Simulation summary

| formula | system | method | shortest Ru-Ir distance from the solute [Å] | Bader charge of the Ru solute [e] | Voronoi volume of the Ru solute [Å³] |
|---|---|---|---|---|---|
| ruthenium impurity at the CSL Σ3 (112)[1-10] symmetric tilt boundary in face-centred cubic iridium | most favorable segregation site, 1 solute per 0.72 nm² | r2SCAN | 2.65 | 0.37 | 13.9 |